Simulation summary

AM05 run on ordered Hg0.75Cd0.25Se0.25S0.25Te0.5 (No. 6) finished: calculated band gap = 0.0 eV
PBEsol run on Cd4HgSSe4 (Imm2), (100) surface, 4.3 Å film finished: calculated band gap = 1.6 eV
r2SCAN+SOC run on RuTi3 (No. 123) finished: calculated band gap = 0.0 eV
PBEsol run on (001)-oriented Co2Fe3 surface (No. 139), t_film = 14.1 Å finished: calculated band gap = 0.0 eV
HSE06 run on GeSc, (001)-oriented film, around 10 Å in thickness finished: calculated band gap = 0.0 eV
HSE12s run on AsCNbZr (No. 164) finished: calculated band gap = 0.0 eV
HSE06 run on Ga2Mg6Zn (No. 189) finished: calculated band gap = 0.0 eV
HSE06 run on (001)-oriented PdSr2 surface (No. 62), t_film = 14.5 Å finished: calculated band gap = 0.0 eV
r2SCAN run on (100)-oriented BaCa3Pd surface (No. 107), t_film = 5.7 Å (remark: doubtful: the gap is so narrow that the bands may be crossed or inverted) finished: calculated band gap = 0.0 eV
PBEsol run on LaRh2Ti2 (No. 139) finished: calculated band gap = 0.0 eV
HSE06 run on CuCdGaS3 (Cm), (010) surface, 3.8 Å film finished: calculated band gap = 2.8 eV
HSE06 run on (10-10)-oriented Ca3Ga3Ge2Pd surface (No. 189), t_film = 6.0 Å finished: calculated band gap = 0.0 eV